| Crystal | System | Method | Remark | Result |
|---|---|---|---|---|
| low-density non-crystalline InGaZnO₄ (mass density 5.24 g/cm³) | O atom (bonded to 2 In and 2 Zn at 1.90 to 2.34 Å), defect-free, quenched sample 8 | r²SCAN with semicore states | such values missed their lab check; a learned potential made the glass | electric quadrupole coupling constant C_Q of the O-17 nucleus -3.14 MHz |
| reaction RuCp2* + O* → Ru(cyclo[CCHCHCHCH])(Cp)* + OH* on Ru(10-15) | - | RPBE//rev-vdW-DF2 | this method puts whole depositions too far uphill | energy of reaction with all species adsorbed separately -1.02 eV |